First-principles data

ZrO<sub>2</sub>(-111) (monoclinic, fluorinated surface, 18.0 F/nm²), reaction Zr(OiPr)* + F* + iPrOH(g) → Zr(OiPr)2* + HF(g) at a top Zr atom (originally bonded to 6 F; already out on the surface, 6.4 Å from its lattice site), rebuilt surface, 1.33 nm² simulation cell / HSE06-D3(BJ)//r²SCAN+rVV10 (remark: not checked against measurements; includes a rearrangement of the surface; the last uptake includes an O atom's return to its site; the surface has many rebuilt forms, and lower ones may exist; the surface is metastable, as it has a lower form) / reaction energy of the ligand's uptake: -0.50 eV
GaF<sub>3</sub>(01-12) (6-fold coordinated site), reaction Ga(Me2amd)2* + F* + H(Me2amd)(g) → Ga(Me2amd)3* + HF(g) (Me2amd = N,N'-dimethylacetamidinate) at a top Ga atom (originally bonded to 6 F), surface unit cell of 2.01 nm² / RPBE//r²SCAN+rVV10 (remark: not checked against measurements; a state may be metastable) / reaction energy of the ligand's uptake: 1.91 eV
α-AlF<sub>3</sub>(01-12), six-coordinated site, reaction AlCl2* + F* + HCl(g) → AlCl3* + HF(g) at a top Al atom (originally bonded to 6 F), surface unit cell of 1.92 nm² / ωB97M-V//r²SCAN+rVV10 (remark: not checked against measurements; a state may be metastable) / reaction energy of the ligand's uptake: 1.23 eV